Computed values

## reaction AlH2(Cp)* → AlH2* + (Cp)* on Al-terminated NiAl(100)
rev-vdW-DF2 results
remark: this method missed its lab check; the barrier may be far too high, as the top wasn't joined to the reactant; no saddle, as the path falls straight to the products
E<sub>a</sub>,app along the proposed path (gas-phase reactant as reference): -2.97 eV

## splitting of Al(CH<sub>3</sub>)<sub>3</sub>* into Al(CH<sub>3</sub>)<sub>2</sub>* and CH<sub>3</sub>* on the (0001) face of ruthenium with preadsorbed fluorine at 11.8 × 10¹⁴ cm⁻², 1.02 nm² cell
r²SCAN+rVV10//rev-vdW-DF2 results
remark: the same calculation in rev-vdW-DF2 missed its lab check on clean surfaces' barriers; any barrier to entering the layer is left out; no saddle, as the path falls straight to the products
E<sub>a</sub>,app along the proposed path (gas-phase reactant as reference): -1.99 eV

## bond scission of adsorbed SiBr<sub>4</sub> that gives SiBr<sub>3</sub>* and Br* on molybdenum (111)
rev-vdW-DF2 results
remark: this method missed its lab check; it probably has a faster way to split; no saddle, as the path falls straight to the products; a reactant or product has no intact minimum; further bonds break past the saddle
E<sub>a</sub>,app along the proposed path (gas-phase reactant as reference): -0.66 eV

## reaction AlI3* → AlI2* + I* on Al-terminated θ-CuAl2(001) precovered with 3.8 (Cp) per nm², 1.83 nm² cell
optB88-vdW//rev-vdW-DF2 results
remark: the same calculation in rev-vdW-DF2 missed its lab check on clean surfaces' barriers; the search may have missed a lower arrangement of the layer; no saddle, and the path may rise further
E<sub>a</sub>,app along the proposed path (gas-phase reactant as reference): 0.19 eV